formula, system, theory, remark, result
rock salt AlN with Si on 8.33% of the cation sites and C on 8.33% of the anion sites, "stress-free, one quasi-random Al44Si4C4N44 cell", DFT (PBEsol), not checked against measurements, lattice parameter a 4.049 Å
layered hexagonal (held flat) Zn0.67Mg0.33O with uncompensated vacancies on 4.17% of the O sites, "stress-free, one quasi-random Zn32Mg16O46 cell", DFT (r2SCAN), not checked against measurements, lattice parameter a 3.424 Å; c lattice parameter 4.358 Å
wurtzite ZnS with Mg on 25% of the cation sites, "stress-free, one quasi-random Zn36Mg12S48 cell", DFT (r2SCAN), not checked against measurements, lattice parameter a 3.861 Å; c lattice parameter 6.306 Å
a (111) superlattice of perovskite CaTiO3 and CaHfO3, "1 and 1 cation planes in turn, stress-free, space group P21/c, pseudocubic axes a ≤ b ≤ c", r2SCAN+rVV10, not checked against measurements, "lattice parameter a 3.887 Å; b lattice parameter 3.899 Å; unit cell parameter c 3.899 Å; V per formula unit 59.08 Å^3; average inter-octahedral bond angle at the shared anions 149.8 deg; largest deviation of α, β or γ from 90° 1.5 deg"
rock salt Zn0.67Mg0.33O with S on 8.33% of the anion sites, "stress-free, one quasi-random Zn32Mg16O44S4 cell", DFT (r2SCAN), not checked against measurements, lattice parameter a 4.334 Å
Sr-site-substituted SrTiO₃ in the perovskite structure (4 Pb per 8 f.u.), "one quasi-random cell, stress-free, space group P42mc, pseudocubic axes a ≤ b ≤ c", DFT (PBEsol), not checked against measurements, lattice parameter a 3.890 Å; b lattice parameter 3.890 Å; unit cell parameter c 4.008 Å; V per formula unit 60.64 Å^3; average inter-octahedral bond angle at the shared anions 169.1 deg
Mg-doped rutile TiO₂ with 1 Mg replacing Ti and 1 O vacancy per 8 formula units, "lowest arrangement found, (110) film clamped to the lattice of RuO2, space group P1, the ideal rutile cell's axes a ≤ b", DFT (LDA), not checked against measurements; for one orientation of the dopants; the film keeps a shear from its dopants' order, lattice parameter a 4.469 Å; b lattice parameter 4.473 Å; unit cell parameter c 3.078 Å
In/V co-substituted anatase TiO₂ with 1 In and 1 V on the Ti sublattice per 16 f.u., "lowest arrangement found, stress-free, space group P1, the ideal anatase cell's axes a ≤ b", DFT (PBEsol), not checked against measurements, "lattice parameter a 3.777 Å; b lattice parameter 3.784 Å; unit cell parameter c 9.669 Å; V per formula unit 34.55 Å^3; largest deviation of α, β or γ from 90° 0.4 deg"
rock-salt GaN co-doped with 8.33 at.% Be and 8.33 at.% Ti (cation basis), "stress-free, one quasi-random Ga40Be4Ti4N48 cell", DFT (r2SCAN), not checked against measurements, lattice parameter a 4.219 Å
Ruddlesden-Popper phase Ba₄Ti₃O₁₀, "(001) film at -2% biaxial strain, space group I4/mmm, the ideal Ruddlesden-Popper cell's axes a ≤ b", DFT (LDA), not checked against measurements, lattice parameter a 3.871 Å; b lattice parameter 3.871 Å; unit cell parameter c 29.234 Å; V per formula unit 219.06 Å^3; average inter-octahedral bond angle at the shared anions 179.6 deg
"Mn-doped layered hexagonal ZnO (16.7% of cation sites, layers held flat)", "stress-free, one quasi-random Zn40Mn8O48 cell", DFT (LDA), not checked against measurements, lattice parameter a 3.400 Å; c lattice parameter 4.408 Å
layered hexagonal (held flat) ZnS with Ca on 4.17% of the cation sites, "stress-free, one quasi-random Zn46Ca2S48 cell", DFT (PBEsol), not checked against measurements, lattice parameter a 3.967 Å; c lattice parameter 5.715 Å
zinc blende AlN with Mg on 25% of the cation sites and Sn on 25% of the cation sites, "stress-free, one quasi-random Al24Mg12Sn12N48 cell", DFT (r2SCAN), not checked against measurements, lattice parameter a 4.590 Å
wurtzite ZnO co-doped with Na (16.7% of cation sites) and B (16.7% of cation sites), "stress-free, one quasi-random Zn32Na8B8O48 cell", r2SCAN+rVV10, not checked against measurements, lattice parameter a 3.196 Å; c lattice parameter 5.113 Å
"Al₀.₇₅Sc₀.₂₅N, layered hexagonal, buckling suppressed by constraint, cation-site dopants Mg (2.08%) and Zr (2.08%)", "stress-free, one quasi-random Al34Sc12ZrMgN48 cell", r2SCAN+rVV10, not checked against measurements, lattice parameter a 3.407 Å; c lattice parameter 4.277 Å
layered hexagonal (held flat) GaN with P on 2.08% of the anion sites, "stress-free, Ga48PN47 cell", DFT (r2SCAN), not checked against measurements, lattice parameter a 3.311 Å; c lattice parameter 4.822 Å
Si-doped rocksalt ZnO with Si on 2.08% of cation sites and charge-compensating cation vacancies on 2.08%, "stress-free, one quasi-random Zn46SiO48 cell", r2SCAN+rVV10, not checked against measurements, lattice parameter a 4.246 Å
wurtzite GaN with Sr on 4.17% of the cation sites and Ge on 4.17% of the cation sites, "stress-free, one quasi-random Ga44Sr2Ge2N48 cell", DFT (LDA), not checked against measurements, lattice parameter a 3.181 Å; c lattice parameter 5.179 Å
zinc blende AlN co-doped with 2.08% Li and 4.17% Ti on the cation sites, "stress-free, one quasi-random Al45Ti2LiN48 cell", DFT (LDA), not checked against measurements, lattice parameter a 4.354 Å
"zinc blende ZnO doped with La on 4.17% of cation sites, charge-compensated by cation vacancies on 2.08% of cation sites", "stress-free, one quasi-random Zn45La2O48 cell", DFT (PBEsol), not checked against measurements, lattice parameter a 4.567 Å
"GaN, layered hexagonal, buckling suppressed by constraint, cation-site dopants Be (4.17%) and Hf (4.17%)", "stress-free, one quasi-random Ga44Be2Hf2N48 cell", DFT (PBEsol), not checked against measurements, lattice parameter a 3.303 Å; c lattice parameter 4.739 Å
8-formula-unit CaTiO₃ perovskite supercell with 1 Zn substituted for Ti and 2 La for Ca, "lowest arrangement found, stress-free, space group P1, pseudocubic axes a ≤ b ≤ c", r2SCAN+rVV10, not checked against measurements, lattice parameter a 3.840 Å; b lattice parameter 3.851 Å; unit cell parameter c 3.862 Å; V per formula unit 57.10 Å^3
zinc blende AlN co-doped with 25% Mg and 8.33% W on the cation sites, "stress-free, one quasi-random Al32Mg12W4N48 cell", DFT (r2SCAN), not checked against measurements, lattice parameter a 4.487 Å
"GaN, layered hexagonal, buckling suppressed by constraint, cation-site dopants Ca (8.33%) and Hf (8.33%)", "clamped to the wurtzite phase's (0001) plane at 0% biaxial strain, one quasi-random Ga40Ca4Hf4N48 cell", r2SCAN+rVV10, not checked against measurements, lattice parameter a 3.262 Å; c lattice parameter 4.998 Å